Computed values

1. K2HfTeO6 [Fm-3m, no. 225], [001] axis strained uniaxially by -1.2%: DFT (PBEsol) ΔE vs. the undeformed cell 2.152 meV atom⁻¹, stress along the uniaxial loading direction (positive for tension) -4.560 GPa
2. Cs2GeCl5I [I4mm], +0.75% biaxial strain in the (110) plane: DFT (PBEsol) ΔE vs. the undeformed cell 0.190 meV atom⁻¹, average in-plane stress (tensile positive) 0.124 GPa
3. calcium oxide (CaO) [P6_3/mmc, no. 194], +1.5% biaxial strain parallel to (0001), zero out-of-plane strain: r2SCAN meta-GGA ΔE vs. the undeformed cell 5.352 meV atom⁻¹, average in-plane stress (tensile positive) 4.034 GPa
4. B19 TiPt, +4.5% [001] uniaxial strain, lateral dimensions fixed: MEAM (force field) ΔE vs. the undeformed cell 31.14 meV atom⁻¹, stress along the uniaxial loading direction (positive for tension) 13.28 GPa